At the an estimate of the branch point (r2SCAN) level, Ba2S3 in I41md shows an EBP − E_VBM of 1.22 eV.
At the r2SCAN+rVV10 with HSE06 band edges level, cuprite Cu2O (110) covered by cubic CoCr2O4 (110) shows a ΔEv (film relative to the substrate) of -1.10 eV and a ΔEc (film relative to the substrate) of 0.796 eV.
According to r2SCAN+rVV10, Fm-3m Ag(110) on F-43m CdS(110) has a shortest interatomic distance across the interface of 2.52 Å and an interfacial dipole shift of -0.915 eV.
According to r2SCAN+rVV10, Pnma SrZrO3(010) on Fm-3m MgO(100) has a work of separation (WoS) of 1.99 J m⁻², a shortest interatomic distance across the interface of 2.10 Å and an interfacial dipole shift of 0.0601 eV.
At the r2SCAN meta-GGA level, Tm6Fe2Al in Immm shows an average volume per atom of 23.9 Å³/atom.
At the r2SCAN+rVV10 level, cubic LaAlO3 (110) covered by cubic GaP (110), fit 2 shows a work of separation (WoS) of 0.692 J m⁻², a shortest interatomic distance across the interface of 1.70 Å and an interfacial dipole shift of 1.49 eV.
At the r2SCAN+rVV10 with HSE06 band edges level, Fm-3m Al(110) on I-42d ZnGeP2(101) (remark: this method failed a lab check: a barrier's change between two metals on one substrate) shows a Schottky barrier Φn of 1.02 eV and a Schottky barrier Φp of 0.845 eV.
According to r2SCAN+rVV10, Fddd Sc2Se3(001) on Pnma Ca3AsN(100) has a work of separation (WoS) of 0.938 J m⁻², a shortest interatomic distance across the interface of 1.97 Å and an interfacial dipole shift of 2.32 eV.
At the r2SCAN+rVV10 level, orthorhombic ZnSiN2 (010) covered by orthorhombic GeF2 (100) shows a work of separation (WoS) of 1.19 J m⁻², a shortest interatomic distance across the interface of 1.66 Å and an interfacial dipole shift of -0.143 eV.
At the HSE06+SOC level, ZnCdSe (31.25% Zn)/Hg0.5625Cd0.4375S0.4375Se0.5625 on InP(001) shows a ΔEc (second layer relative to the first layer) of -0.791 eV, a ΔEv (first layer relative to the second layer) of -0.149 eV, a computed energy gap of the first layer of 1.56 eV and a computed energy gap of the second layer of 0.616 eV.
According to r2SCAN+rVV10, cubic Ge (100) covered by L-Mg2NF (001) has a shortest interatomic distance across the interface of 2.31 Å and an interfacial dipole shift of -2.97 eV.
According to r2SCAN meta-GGA, the (010) surface of BiNbO4 in Pnna has a specific surface energy of 0.68 J m⁻².
At the r2SCAN+rVV10 level, Fm-3m TbTe(100) on Fm-3m NdSe(100) shows a work of separation (WoS) of 0.939 J m⁻², a shortest interatomic distance across the interface of 2.80 Å and a work function of the film minus that of the substrate of 0.900 eV.
According to r2SCAN+rVV10 with HSE06 band edges, a delafossite PtCoO2 (0001)/rhombohedral LaAlO3 (0001) Schottky contact (remark: this method failed a lab check: a barrier's change between two metals on one substrate) has a Schottky barrier Φn of 2.71 eV and a Schottky barrier Φp of 2.53 eV.
At the r2SCAN+rVV10 with HSE06 band edges level, a CaI2/WSe2 van der Waals heterostructure (remark: this method failed a lab check: barrier for holes) shows a ΔEv (bottom layer relative to the top layer) of 1.87 eV.
At the r2SCAN+rVV10 level, P63/mmc AgCoO2(10-14) on Pnnm RuAs2(010), fit 3 shows a work of separation (WoS) of 1.94 J m⁻², a shortest interatomic distance across the interface of 2.05 Å and an interfacial dipole shift of 0.697 eV.
At the r2SCAN+rVV10 level, orthorhombic BiTi8O7 (010) covered by body-centered cubic Nb (111) shows a work of separation (WoS) of 2.51 J m⁻², a shortest interatomic distance across the interface of 2.17 Å and a work function of the film minus that of the substrate of 0.464 eV.
At the r2SCAN+rVV10 with HSE06 band edges level, Pnma ScAlO3(100) on Pm-3m BaSnO3(110) shows a ΔEv (film relative to the substrate) of 0.275 eV and a ΔEc (film relative to the substrate) of 4.23 eV.
According to HSE06+SOC, GaSb/InAsP (12.5% P) on GaSb(001) has a ΔEc (second layer relative to the first layer) of -0.828 eV, a ΔEv (first layer relative to the second layer) of 0.583 eV, a computed energy gap of the first layer of 0.589 eV and a computed energy gap of the second layer of 0.344 eV.
According to r2SCAN+rVV10, I4/mmm Cs2HgO2(001) on R-3m AgInO2(01-12) has a work of separation (WoS) of 0.342 J m⁻², a shortest interatomic distance across the interface of 3.16 Å and an interfacial dipole shift of -2.15 eV.
According to r2SCAN+rVV10 with HSE06 band edges, RuAl(110) on CaO(001) (rock salt structure) has a Schottky barrier Φn of 2.26 eV.
According to r2SCAN+rVV10 with HSE06 band edges, a Mo0.75W0.25S2/WS2 van der Waals heterostructure has a ΔEc (top layer relative to the bottom layer) of -0.270 eV.
According to r2SCAN+rVV10, orthorhombic perovskite KNbO3 (010) covered by hexagonal Ti2InN (0001) has a shortest interatomic distance across the interface of 1.99 Å and an interfacial dipole shift of 0.751 eV.
At the r2SCAN+rVV10 with HSE06 band edges level, orthorhombic Li2PdO2 (001) covered by monoclinic ZrO2 (11-1) shows a ΔEv (film relative to the substrate) of -1.29 eV and a ΔEc (film relative to the substrate) of 0.662 eV.
According to r2SCAN meta-GGA, cubic La3BiO6 in Ia-3 has an enthalpy of formation of -3.06 eV per atom.
According to r2SCAN+rVV10 with HSE06 band edges, R-3m Sb2Te2Se(0001) on P-3m1 Tm2O2S(0001) (remark: 4f levels left out) has a ΔEv (film relative to the substrate) of 1.02 eV and a ΔEc (film relative to the substrate) of -2.90 eV.
At the r2SCAN+rVV10 level, Pnma Nd2S3(101) on I4/mmm Bi2O2Se(103) shows a work of separation (WoS) of 0.742 J m⁻², a shortest interatomic distance across the interface of 2.28 Å and an interfacial dipole shift of 0.204 eV.
According to r2SCAN+rVV10, rhombohedral RbLuS2 (10-14) covered by face-centered cubic Au (110), fit 2 has a shortest interatomic distance across the interface of 2.43 Å and an interfacial dipole shift of 2.00 eV.
According to GLLB-SC, rhombohedral sodium cyanate in R3m has a computed Eg (GLLB-SC) of 8.29 eV.
According to r2SCAN+rVV10, cubic LaNi2 (100) covered by hexagonal YSi2 (10-11) has a work of separation (WoS) of 2.72 J m⁻², a shortest interatomic distance across the interface of 2.24 Å and a work function of the film minus that of the substrate of 0.666 eV.
According to r2SCAN+rVV10 with HSE06 band edges, WSi2N4 on GaSe has a ΔEc (top layer relative to the bottom layer) of 0.373 eV.
At the r2SCAN+rVV10 with HSE06 band edges level, Pnma GdScO3(001) on F-43m CdS(110) (remark: 4f levels left out) shows a ΔEv (film relative to the substrate) of -1.04 eV and a ΔEc (film relative to the substrate) of 3.13 eV.